crystal, system, method, "R(Bi-N_LG) in the reactant, LG = leaving group [Å]", cumulative Wiberg-Mayer bond order of the leaving ligand to the remaining fragment, relaxed stretching force constant of the bond being broken [N/m], Bader charge of the leaving ligand in the reactant [e], electronic dissociation energy to unrelaxed fragments [kJ mol⁻¹]
gas-phase reaction BiH2(NiPr2) → BiH2 + NiPr2, -, PBE0-D3(BJ), 2.136, 0.87, 213, -0.46, 188
gas-phase reaction BiCl2(hmds) → BiCl2 + hmds, hmds: bis(trimethylsilyl)amido, PBE0-D3(BJ), 2.106, 0.89, 251, -0.44, 299